{"formula": "monoclinic C6H4BClF3PO2", "sg": "#15", "xc": "r2SCAN+D3(BJ)-ATM", "calculated minimum direct band gap [eV]": 3.487}